Oxygen incorporated on the antimony sublattice in zinc-blende AlSb (charge -1, O relaxed off the site) was studied in HSE, where its distance from O to Al (the 2 nearest Al among the neighbors of O and of its starting site) equals 1.88 Å, its stretching force constant between O and Al (the 2 nearest Al among the neighbors of O and of its starting site) equals 5.7 eV/Å², its distance from O to Al (the 3rd nearest Al among the neighbors of O and of its starting site) equals 1.95 Å, its stretching force constant between O and Al (the 3rd nearest Al among the neighbors of O and of its starting site) equals 2.8 eV/Å², its distance from O to Al (the 4th nearest Al among the neighbors of O and of its starting site) equals 3.34 Å and its stretching force constant between O and Al (the 4th nearest Al among the neighbors of O and of its starting site) equals 0.3 eV/Å².